{"formula": "triclinic CaCd2ZnO4", "sg": "P1", "xc": "DFT-PBEsol", "computed bandgap energy [eV]": 0.66}
{"formula": "InGa3P4", "sg": "R3m", "xc": "GW (G0W0 from PBE)", "computed bandgap energy [eV]": 1.68}